Calculated properties

orthorhombic Cu₂GeSe₃ [Imm2, No. 44], (010)-oriented surface, t_film = 5.9 Å / PBEsol (remark: doubtful) / average DOS within approximately ±0.2 eV of the Fermi level 0.243 states/eV per atom